Relaxed structures from a DFT study of the etch step (*Si)SiBr3 + Br(g) → *Si• + SiBr4(g) (Br• breaking the last Si-Si back bond; once the site has reacted with 2 HBr) on Si(100)-(2×1), with one H on each dimer atom

They can include metastable forms and reference structures, such as a clean host or a free molecule. Learned potentials proposed many of the starting structures, and made any amorphous part.

A slab (Br4H25Si56, net moment 1 μB), relaxed in r2SCAN+rVV10 with the first 32 atoms held:
85
Lattice="10.8715 0 0 0 10.8715 0 0 0 27.5" pbc="T T F"
H 0.806 0.806 6.005
H 6.239 0.804 6
H 1.912 1.912 6.005
H 7.35 1.914 6
H 3.524 3.524 6.005
H 8.957 3.522 6
H 4.63 4.63 6.005
H 10.068 4.632 6
H 0.804 6.239 6
H 6.242 6.242 6.005
H 7.348 7.348 6.005
H 1.914 7.35 6
H 3.522 8.957 6
H 8.959 8.959 6.005
H 4.632 10.068 6
H 10.066 10.066 6.005
Si 0 0 6.928
Si 5.436 0 6.928
Si 2.718 2.718 6.928
Si 8.154 2.718 6.928
Si 0 5.436 6.928
Si 5.436 5.436 6.928
Si 2.718 8.154 6.928
Si 8.154 8.154 6.928
Si 4.077 1.359 8.287
Si 9.513 1.359 8.287
Si 1.359 4.077 8.287
Si 6.795 4.077 8.287
Si 4.077 6.795 8.287
Si 9.513 6.795 8.287
Si 1.359 9.513 8.287
Si 6.795 9.513 8.287
Si 8.13 0.023 9.642
Si 5.457 2.695 9.645
Si 10.864 2.739 9.647
Si 8.165 5.417 9.642
Si 2.692 5.46 9.645
Si 0.025 8.127 9.642
Si 5.419 8.164 9.645
Si 2.737 10.861 9.641
Si 1.386 1.381 10.948
Si 4.072 4.077 10.919
Si 6.779 6.776 10.948
Si 9.516 9.511 10.912
Si 6.797 1.361 11.083
Si 9.518 4.083 11.056
Si 1.357 6.795 11.087
Si 4.077 9.516 11.053
Si 0.006 0.005 12.222
Si 8.157 8.149 12.232
Si 2.744 2.757 12.296
Si 5.407 5.406 12.276
Si 8.18 2.726 12.458
Si 10.855 5.437 12.48
Si 2.719 8.181 12.457
Si 5.428 10.857 12.462
Si 9.586 1.274 13.706
Si 4.024 1.409 13.737
Si 1.35 3.972 13.719
Si 6.754 4.133 13.722
Si 4.142 6.769 13.709
Si 9.437 6.876 13.735
Si 6.868 9.434 13.709
Si 1.283 9.597 13.714
H 3.292 5.88 14.563
Si 2.213 0.499 14.949
Si 7.642 5.947 14.944
Si 5.944 7.656 14.941
Si 10.366 8.676 14.938
Si 8.652 10.365 14.928
Si 0.491 2.18 14.958
Si 5.341 2.83 15.063
H 4.46 3.739 15.85
H 6.15 2.026 16.025
H 2.581 0.101 16.342
H 0.065 2.509 16.346
H 7.992 5.574 16.347
H 5.59 8.06 16.335
H 10.749 8.327 16.337
H 8.277 10.748 16.322
Br 10.737 5.376 17.574
Br 3.25 6.542 17.672
Br 2.53 3.096 18.354
Si 1.807 5.157 18.576
Br 1.582 5.621 20.708

A slab (Br4H25Si56), relaxed in r2SCAN+rVV10 with the first 32 atoms held:
85
Lattice="10.8715 0 0 0 10.8715 0 0 0 27.5" pbc="T T F"
H 0.806 0.806 6.005
H 6.239 0.804 6
H 1.912 1.912 6.005
H 7.35 1.914 6
H 3.524 3.524 6.005
H 8.957 3.522 6
H 4.63 4.63 6.005
H 10.068 4.632 6
H 0.804 6.239 6
H 6.242 6.242 6.005
H 7.348 7.348 6.005
H 1.914 7.35 6
H 3.522 8.957 6
H 8.959 8.959 6.005
H 4.632 10.068 6
H 10.066 10.066 6.005
Si 0 0 6.928
Si 5.436 0 6.928
Si 2.718 2.718 6.928
Si 8.154 2.718 6.928
Si 0 5.436 6.928
Si 5.436 5.436 6.928
Si 2.718 8.154 6.928
Si 8.154 8.154 6.928
Si 4.077 1.359 8.287
Si 9.513 1.359 8.287
Si 1.359 4.077 8.287
Si 6.795 4.077 8.287
Si 4.077 6.795 8.287
Si 9.513 6.795 8.287
Si 1.359 9.513 8.287
Si 6.795 9.513 8.287
Si 8.136 0.023 9.631
Si 5.447 2.695 9.645
Si 8.192 5.41 9.632
Si 2.687 5.461 9.643
Si 0.026 8.113 9.64
Si 5.4 8.18 9.641
Si 2.718 0.017 9.671
Si 0.013 2.719 9.654
Si 4.064 4.086 10.921
Si 6.814 6.797 10.887
Si 9.533 9.518 10.89
Si 1.384 1.41 11.043
Si 9.541 4.064 11.045
Si 6.797 1.356 11.059
Si 1.336 6.764 11.097
Si 4.032 9.508 11.066
Si 5.47 5.425 12.182
Si 8.161 8.181 12.203
Si 0.001 10.825 12.268
Si 8.2 2.711 12.424
Si 2.757 2.836 12.401
Si 5.414 10.862 12.423
Si 10.835 5.418 12.526
Si 2.666 8.146 12.48
Si 6.793 4.148 13.638
Si 4.173 6.731 13.604
Si 9.53 1.217 13.698
Si 4.057 1.415 13.725
Si 9.38 6.866 13.67
Si 6.819 9.422 13.665
Si 1.226 9.523 13.807
Si 1.291 3.988 13.926
H 3.434 5.659 14.322
Si 2.269 0.459 14.93
Si 7.588 5.987 14.908
Si 5.885 7.655 14.891
Si 0.448 2.031 14.959
Si 5.431 2.832 15.006
Si 8.491 10.408 14.964
Si 10.372 9.017 15.43
H 4.609 3.802 15.765
H 6.263 2.061 15.972
Si 1.592 4.936 16.13
H 10.196 7.702 16.085
H 7.977 0.047 16.264
H 2.731 0.12 16.3
H 7.801 5.609 16.328
H 5.514 8.057 16.277
H 0.035 2.288 16.356
Br 2.383 6.978 16.589
Br 10.371 5.058 16.887
Br 0.129 10.113 17.379
Br 2.587 3.548 17.564

A slab (Br4H25Si56, net moment 1 μB), relaxed in r2SCAN+rVV10 with the first 32 atoms held:
85
Lattice="10.8715 0 0 0 10.8715 0 0 0 27.5" pbc="T T F"
H 0.806 0.806 6.005
H 6.239 0.804 6
H 1.912 1.912 6.005
H 7.35 1.914 6
H 3.524 3.524 6.005
H 8.957 3.522 6
H 4.63 4.63 6.005
H 10.068 4.632 6
H 0.804 6.239 6
H 6.242 6.242 6.005
H 7.348 7.348 6.005
H 1.914 7.35 6
H 3.522 8.957 6
H 8.959 8.959 6.005
H 4.632 10.068 6
H 10.066 10.066 6.005
Si 0 0 6.928
Si 5.436 0 6.928
Si 2.718 2.718 6.928
Si 8.154 2.718 6.928
Si 0 5.436 6.928
Si 5.436 5.436 6.928
Si 2.718 8.154 6.928
Si 8.154 8.154 6.928
Si 4.077 1.359 8.287
Si 9.513 1.359 8.287
Si 1.359 4.077 8.287
Si 6.795 4.077 8.287
Si 4.077 6.795 8.287
Si 9.513 6.795 8.287
Si 1.359 9.513 8.287
Si 6.795 9.513 8.287
Si 8.136 0.022 9.633
Si 0.013 2.717 9.649
Si 5.445 2.694 9.643
Si 8.191 5.412 9.63
Si 2.685 5.463 9.643
Si 0.026 8.114 9.639
Si 5.401 8.178 9.641
Si 2.721 0.017 9.67
Si 4.064 4.089 10.918
Si 6.818 6.802 10.892
Si 9.538 9.521 10.893
Si 1.389 1.414 11.038
Si 9.541 4.059 11.035
Si 6.793 1.355 11.059
Si 1.337 6.77 11.098
Si 4.035 9.508 11.068
Si 5.467 5.426 12.18
Si 8.164 8.187 12.206
Si 0.006 10.837 12.263
Si 8.192 2.719 12.414
Si 2.763 2.836 12.399
Si 5.417 10.858 12.429
Si 10.845 5.397 12.507
Si 2.664 8.153 12.483
Si 6.777 4.139 13.639
Si 4.173 6.736 13.6
Si 9.345 6.799 13.638
Si 9.531 1.237 13.683
Si 4.058 1.416 13.728
Si 6.83 9.423 13.677
Si 1.242 9.555 13.809
Si 1.3 3.991 13.926
H 3.436 5.665 14.321
Si 2.272 0.476 14.929
Si 7.568 5.961 14.909
Si 5.887 7.652 14.892
Si 0.446 2.042 14.954
Si 5.426 2.825 15.006
Si 8.502 10.437 14.96
Si 10.413 9.093 15.45
H 4.607 3.795 15.768
H 10.193 7.696 15.888
H 6.261 2.055 15.971
Si 1.598 4.943 16.128
H 2.708 0.132 16.308
H 7.994 0.079 16.262
H 7.805 5.6 16.329
H 5.517 8.049 16.28
H 0.026 2.284 16.353
Br 2.402 6.98 16.593
Br 10.377 5.081 16.884
Br 0.135 10.032 17.447
Br 2.581 3.548 17.565

A slab (Br4H25Si56, net moment 1 μB), relaxed in r2SCAN+rVV10 with the first 32 atoms held:
85
Lattice="10.8715 0 0 0 10.8715 0 0 0 27.5" pbc="T T F"
H 0.806 0.806 6.005
H 6.239 0.804 6
H 1.912 1.912 6.005
H 7.35 1.914 6
H 3.524 3.524 6.005
H 8.957 3.522 6
H 4.63 4.63 6.005
H 10.068 4.632 6
H 0.804 6.239 6
H 6.242 6.242 6.005
H 7.348 7.348 6.005
H 1.914 7.35 6
H 3.522 8.957 6
H 8.959 8.959 6.005
H 4.632 10.068 6
H 10.066 10.066 6.005
Si 0 0 6.928
Si 5.436 0 6.928
Si 2.718 2.718 6.928
Si 8.154 2.718 6.928
Si 0 5.436 6.928
Si 5.436 5.436 6.928
Si 2.718 8.154 6.928
Si 8.154 8.154 6.928
Si 4.077 1.359 8.287
Si 9.513 1.359 8.287
Si 1.359 4.077 8.287
Si 6.795 4.077 8.287
Si 4.077 6.795 8.287
Si 9.513 6.795 8.287
Si 1.359 9.513 8.287
Si 6.795 9.513 8.287
Si 8.13 0.02 9.635
Si 5.439 2.695 9.645
Si 8.193 5.409 9.633
Si 2.683 5.456 9.645
Si 0.023 8.113 9.638
Si 5.416 8.171 9.636
Si 2.725 0.019 9.662
Si 0.006 2.735 9.654
Si 4.056 4.079 10.931
Si 6.818 6.791 10.898
Si 9.517 9.5 10.896
Si 1.395 1.427 11.017
Si 4.062 9.518 11.042
Si 6.784 1.357 11.06
Si 9.546 4.08 11.066
Si 1.335 6.765 11.095
Si 5.463 5.414 12.185
Si 8.154 8.154 12.227
Si 0.008 10.851 12.209
Si 8.179 2.717 12.411
Si 2.748 2.824 12.421
Si 2.704 8.156 12.422
Si 5.419 10.854 12.444
Si 10.838 5.433 12.552
Si 9.514 1.209 13.645
Si 4.17 6.739 13.589
Si 6.771 4.134 13.652
Si 6.823 9.411 13.693
Si 1.265 9.532 13.704
Si 4.058 1.405 13.761
Si 9.394 6.881 13.764
Si 1.297 3.997 13.949
H 3.376 5.686 14.274
Si 2.184 0.475 14.838
Si 0.385 2.045 14.931
Si 7.566 5.953 14.92
Si 5.875 7.638 14.906
Si 8.591 10.345 14.915
Si 5.442 2.808 15.037
Si 10.322 8.681 14.956
H 4.644 3.762 15.842
H 6.308 2.013 15.953
Si 1.637 4.878 16.174
H 10.83 2.227 16.34
H 7.784 5.579 16.342
H 5.503 8.029 16.292
H 8.231 10.773 16.297
H 10.688 8.364 16.362
H 2.898 10.823 16.525
Br 2.573 6.829 16.713
Br 10.41 5.128 16.881
Br 2.521 3.357 17.544
Br 3.737 10.378 17.754

A slab (H25Si55, net moment 1 μB), relaxed in r2SCAN+rVV10 with the first 32 atoms held:
80
Lattice="10.8715 0 0 0 10.8715 0 0 0 27.5" pbc="T T F"
H 0.806 0.806 6.005
H 6.239 0.804 6
H 1.912 1.912 6.005
H 7.35 1.914 6
H 3.524 3.524 6.005
H 8.957 3.522 6
H 4.63 4.63 6.005
H 10.068 4.632 6
H 0.804 6.239 6
H 6.242 6.242 6.005
H 7.348 7.348 6.005
H 1.914 7.35 6
H 3.522 8.957 6
H 8.959 8.959 6.005
H 4.632 10.068 6
H 10.066 10.066 6.005
Si 0 0 6.928
Si 5.436 0 6.928
Si 2.718 2.718 6.928
Si 8.154 2.718 6.928
Si 0 5.436 6.928
Si 5.436 5.436 6.928
Si 2.718 8.154 6.928
Si 8.154 8.154 6.928
Si 4.077 1.359 8.287
Si 9.513 1.359 8.287
Si 1.359 4.077 8.287
Si 6.795 4.077 8.287
Si 4.077 6.795 8.287
Si 9.513 6.795 8.287
Si 1.359 9.513 8.287
Si 6.795 9.513 8.287
Si 8.13 0.024 9.642
Si 5.46 2.694 9.645
Si 10.863 2.738 9.646
Si 8.161 5.418 9.643
Si 2.693 5.461 9.644
Si 0.024 8.13 9.642
Si 5.418 8.163 9.645
Si 2.738 10.859 9.641
Si 1.384 1.378 10.946
Si 4.077 4.079 10.915
Si 9.515 9.515 10.914
Si 6.773 6.774 10.952
Si 6.799 1.36 11.085
Si 9.513 4.08 11.054
Si 1.36 6.799 11.084
Si 4.078 9.513 11.054
Si 0.004 0.009 12.229
Si 8.153 8.153 12.228
Si 2.752 2.753 12.284
Si 5.402 5.403 12.286
Si 8.179 2.726 12.465
Si 10.852 5.439 12.466
Si 2.721 8.181 12.463
Si 5.432 10.852 12.462
Si 9.589 1.28 13.721
Si 4.025 1.406 13.73
Si 1.352 3.971 13.689
Si 6.752 4.133 13.731
Si 4.146 6.774 13.723
Si 9.434 6.876 13.719
Si 6.872 9.434 13.716
Si 1.282 9.598 13.717
H 3.3 5.905 14.604
Si 2.214 0.504 14.947
Si 7.654 5.946 14.946
Si 10.366 8.664 14.935
Si 8.658 10.362 14.935
Si 0.502 2.199 14.958
Si 5.953 7.655 14.95
Si 5.352 2.805 15.067
H 4.475 3.68 15.898
H 6.181 1.98 15.993
H 2.585 0.115 16.34
H 0.109 2.568 16.349
H 8.038 5.576 16.341
H 5.587 8.043 16.344
H 10.744 8.287 16.329
H 8.282 10.736 16.33
